Computed values

r²SCAN run on Zr6ZnTl [P4/mmm, no. 123] finished: first-stage gravimetric Mg uptake capacity = 5.9 %
r2SCAN+rVV10 run on P63mc PbI2(0001) [4H polytype] on P63mc BeO(10-10) finished: work per unit area to separate the interface into two free surfaces = 0.250 J/m², shortest film–substrate distance = 3.43 angstrom, interface dipole = -0.0475 eV
r2SCAN+rVV10 with HSE06 band edges run on Fm-3m CaF2(111) on C2/c MgGeO3(11-1) finished: valence band step from the substrate to the film = -2.09 eV, conduction band step from the substrate to the film = 2.82 eV
r2SCAN+rVV10 with HSE06 band edges run on monolayer SnS2 on NbN(100) (remark: the sheet didn't stay whole; this method failed a lab check: a barrier's change between two contacts, against spectra) finished: n-type Schottky barrier height = 0.230 eV, p-type Schottky barrier height = 2.23 eV
r2SCAN+rVV10 run on fcc Cu(110)/monoclinic Cu2GeS3(010) (remark: this method failed a lab check: work of separation) finished: work per unit area to separate the interface into two free surfaces = 1.93 J/m²
r2SCAN+rVV10 run on Fm-3m PtSn2(110) on C2/m Sc2Si2O7(010) (remark: this method failed a lab check: work of separation) finished: work per unit area to separate the interface into two free surfaces = 0.704 J/m²
GGA-PBEsol run on MgNi4Ga3 [R-3m] finished: ΔE_f = -0.39 eV/atom
r²SCAN run on Mn2Fe3Ga3 [Cm] finished: calculated VBM–CBM gap = 0.00 eV